{"compound": "gaseous ZnH(SiMe3)", "system": "name: hydrido(trimethylsilyl)zinc", "method": "CCSD(T)//ωB97X-D3(BJ)", "remark": "not checked against measurements; the ion is at best metastable", "EA_ad [eV]": -0.11, "anion VDE [eV]": 0.39}
{"compound": "gaseous WF4(NHMe2)", "system": "name: (dimethylamine)tetrafluorotungsten", "method": "ωB97M-V//ωB97X-D3(BJ)", "remark": "not checked against measurements; a ground state's spin is unsure", "EA (adiabatic, anion made up of loosely associated fragments) [eV]": 0.93}
{"compound": "gaseous Co(NMe2)2", "system": "name: bis(dimethylamido)cobalt", "method": "ωB97M-V//ωB97X-D3(BJ)", "remark": "not checked against measurements", "EA_ad [eV]": 1.16}
{"compound": "gaseous HfMe", "system": "name: methylhafnium", "method": "ωB97M-V//ωB97X-D3(BJ)", "remark": "not checked against measurements; more diffuse functions might bind the anion more; the ion is at best metastable", "EA_ad [eV]": -0.02, "anion VDE [eV]": 0.02}
{"compound": "gaseous ZnMe(NC4H8)", "system": "name: methyl(pyrrolidino)zinc", "method": "r²SCAN-D4//ωB97X-D3(BJ)", "remark": "not checked against measurements; the ion is at best metastable", "EA_ad [eV]": -0.15, "anion VDE [eV]": 0.77}
{"compound": "gaseous SiHSiH", "method": "ωB97M-V//ωB97X-D3(BJ)", "remark": "not checked against measurements", "EA_ad [eV]": 0.74}
{"compound": "gaseous AlMe2(iBu)", "system": "name: isobutyldimethylaluminium", "method": "r²SCAN-D4//ωB97X-D3(BJ)", "remark": "not checked against measurements; the ion is at best metastable", "EA_ad [eV]": 0.12, "anion VDE [eV]": 0.81}
{"compound": "gaseous MoI", "system": "name: molybdenum monoiodide", "method": "ωB97M-V//ωB97X-D3(BJ)", "remark": "not checked against measurements", "EA_ad [eV]": 1.38}
{"compound": "gaseous AlCl2(Me-amd)", "system": "name: dichloro(N,N'-dimethylacetamidinato)aluminium", "method": "B2GP-PLYP-D3(BJ)//ωB97X-D3(BJ)", "remark": "not checked against measurements; the ion is at best metastable; a dipole-bound anion wouldn't show in this basis", "EA_ad [eV]": -0.13}
{"compound": "gaseous GeH(iBu)", "system": "name: hydrido(isobutyl)germanium", "method": "ωB97M-V//ωB97X-D3(BJ)", "remark": "not checked against measurements", "EA_ad [eV]": 0.80}
{"compound": "gaseous [LiCl]2", "system": "name: lithium chloride dimer", "method": "r²SCAN-D4//ωB97X-D3(BJ)", "remark": "not checked against measurements; the ion is at best metastable", "adiabatic electron affinity EA_ad (anion undergoes rearrangement) [eV]": 0.16, "VDE (rearranged anion) [eV]": 1.41}
{"compound": "gaseous AlPh", "system": "name: phenylaluminium", "method": "ωB97M-V//ωB97X-D3(BJ)", "remark": "not checked against measurements", "EA_ad [eV]": 0.14}
{"compound": "gaseous Si(nBu)F2", "system": "name: butyldifluorosilicon", "method": "B2GP-PLYP-D3(BJ)//ωB97X-D3(BJ)", "EA_ad [eV]": 1.53}
{"compound": "gaseous WCp", "system": "name: (cyclopentadienyl)tungsten", "method": "B2GP-PLYP-D3(BJ)//ωB97X-D3(BJ)", "remark": "not checked against measurements; a ground state's spin is unsure; a structure keeps a stray imaginary mode; spin-contaminated", "EA_ad [eV]": 0.71}
{"compound": "gaseous CF3OCF3", "system": "name: bis(trifluoromethyl) ether", "method": "PBE0-D3(BJ)//ωB97X-D3(BJ)", "remark": "not checked against measurements", "EA (adiabatic, anion made up of loosely associated fragments) [eV]": 0.27, "vertical detachment energy (VDE) of the anion as a loosely bound fragment complex [eV]": 4.83}
{"compound": "gaseous ZnEt(OMe)", "system": "name: ethyl(methoxo)zinc", "method": "PBE0-D3(BJ)//ωB97X-D3(BJ)", "remark": "not checked against measurements; the ion is at best metastable", "EA_ad [eV]": -0.06, "anion VDE [eV]": 0.76}
{"compound": "gaseous Ga(SMe)", "system": "name: (methanethiolato)gallium", "method": "ωB97M-V//ωB97X-D3(BJ)", "remark": "not checked against measurements", "EA_ad [eV]": 0.25}
{"compound": "gaseous NbO(NH2)", "system": "name: amidooxoniobium", "method": "r²SCAN-D4//ωB97X-D3(BJ)", "remark": "not checked against measurements; a ground state's spin is unsure", "EA_ad [eV]": 0.97, "anion VDE [eV]": 1.16}
{"compound": "gaseous FeOF2", "system": "name: difluorooxoiron", "method": "B2GP-PLYP-D3(BJ)//ωB97X-D3(BJ)", "remark": "not checked against measurements; the double hybrid and the other functionals disagree; spin-contaminated; an electronic state is unsure", "EA_ad [eV]": 4.92}
{"compound": "gaseous C6H3F2 (SMILES Fc1[c]cc(F)cc1)", "method": "ωB97M-V//ωB97X-D3(BJ)", "remark": "not checked against measurements", "EA_ad [eV]": 2.05}
{"compound": "gaseous Nb(OH)3", "system": "name: trihydroxoniobium", "method": "CCSD(T)//ωB97X-D3(BJ)", "remark": "not checked against measurements; a ground state's spin is unsure; spin-contaminated", "EA_ad [eV]": 0.42}
{"compound": "gaseous Te(iPr)2", "system": "name: diisopropyltellurium", "method": "B2GP-PLYP-D3(BJ)//ωB97X-D3(BJ)", "remark": "not checked against measurements; the ion is at best metastable", "EA (adiabatic, anion made up of loosely associated fragments) [eV]": -0.14, "vertical detachment energy (VDE) of the anion as a loosely bound fragment complex [eV]": 1.84}
{"compound": "gaseous SiH2Et", "system": "name: ethyldihydridosilicon", "method": "ωB97M-V//ωB97X-D3(BJ)", "EA_ad [eV]": 1.27}
{"compound": "gaseous B(SMe)2", "system": "name: bis(methanethiolato)boron", "method": "ωB97M-V//ωB97X-D3(BJ)", "remark": "not checked against measurements", "EA_ad [eV]": 1.02}